Calculated properties

| formula | case | functional | remark | result |
|---|---|---|---|---|
| B transport along the Σ9 (114) symmetric [11̄0]-tilt grain boundary in face-centered cubic Rh | - | RPBE | the same calculation in r2SCAN missed its lab check | migration barrier of the interstitial B (along [1-10]) 0.87 eV; migration barrier of the interstitial B (along [22-1]) 2.01 eV |
| B diffusion along the coherent interface of W(001) with TiN(001) | matched at 1:1 surface cells, rotated by 0°, TiN strained by 5.9% and 5.9% | PBEsol | the same calculation in r2SCAN missed its lab check; an idealized interface | migration barrier of the interstitial B (along [010]) 2.24 eV; migration barrier of the interstitial B (along [-100]) 2.24 eV |